DFT results

- SnGeSi4 (space group I-4m2), shear strain of +3.6% between the [110] and [001] directions: r2SCAN meta-GGA average nearest-neighbour interatomic distance 2.403 Å, shortest Sn–neighbor distance in the first coordination shell 2.542 Å, first-shell Sn bond distance (max.) 2.568 Å